Simulation summary

r²SCAN+rVV10 gives LaTa2Ge2 in I4/mmm a crystal elongation from the Wulff construction of 1, a flatness of the Wulff construction of 1.242, a relative area of the most exposed facet family in the Wulff construction of 43 %, a ⟨γ⟩_Wulff of 1.95 J m⁻², an energy of formation for a particle 5 nanometres in size of -0.293 eV/atom and a sphericity Ψ of the equilibrium particle shape of 0.95. r²SCAN+rVV10 gives ZrNbGa in I4/mmm a crystal elongation from the Wulff construction of 1, a flatness of the Wulff construction of 1.17, a relative area of the most exposed facet family in the Wulff construction of 40 %, a ⟨γ⟩_Wulff of 2.245 J m⁻², an energy of formation for a particle 5 nanometres in size of -0.183 eV/atom and a sphericity Ψ of the equilibrium particle shape of 0.94. r²SCAN+rVV10 predicts that InAlBi2 in I-42d has a crystal elongation from the Wulff construction of 1, a flatness of the Wulff construction of 1.006, a ⟨γ⟩_Wulff of 0.52 J m⁻², an energy of formation for a particle 5 nanometres in size of 0.135 eV/atom and a sphericity Ψ of the equilibrium particle shape of 0.95. r²SCAN+U predicts that orthorhombic Al2Mo3O12 has a crystal elongation from the Wulff construction of 1.14, a flatness of the Wulff construction of 1.3, a relative area of the most exposed facet family in the Wulff construction of 43 %, a ⟨γ⟩_Wulff of 0.47 J m⁻², an energy of formation for a particle 5 nanometres in size of -2.302 eV/atom and a sphericity Ψ of the equilibrium particle shape of 0.84. r²SCAN+rVV10 predicts that In7GaP8 in F-43m has a crystal elongation from the Wulff construction of 1, a flatness of the Wulff construction of 1, a ⟨γ⟩_Wulff of 0.87 J m⁻², an energy of formation for a particle 5 nanometres in size of -0.185 eV/atom and a sphericity Ψ of the equilibrium particle shape of 0.924. r²SCAN predicts that V7Ge in Pm-3 has a crystal elongation from the Wulff construction of 1, a flatness of the Wulff construction of 1, a ⟨γ⟩_Wulff of 2.74 J m⁻², an energy of formation for a particle 5 nanometres in size of 0.072 eV/atom and a sphericity Ψ of the equilibrium particle shape of 0.99. r²SCAN predicts that Co21Sn2B6 in Fm-3m (remark: with most of the surface rearranged) has a crystal elongation from the Wulff construction of 1, a flatness of the Wulff construction of 1, a relative area of the most exposed facet family in the Wulff construction of 51 %, a ⟨γ⟩_Wulff of 2.15 J m⁻², an energy of formation for a particle 5 nanometres in size of 0.091 eV/atom and a sphericity Ψ of the equilibrium particle shape of 0.95. r²SCAN gives ScMgMo in P4/nmm a crystal elongation from the Wulff construction of 1, a flatness of the Wulff construction of 1.79, a relative area of the most exposed facet family in the Wulff construction of 43 %, a ⟨γ⟩_Wulff of 1.19 J m⁻², an energy of formation for a particle 5 nanometres in size of 0.179 eV/atom and a sphericity Ψ of the equilibrium particle shape of 0.87.